Simulation summary

| Crystal | Space group | Theory | Elastic constant C44 [GPa] |
|---|---|---|---|
| Cd4HgTe5 | R3m, No. 160 | Stillinger-Weber (force field) | 16.98 |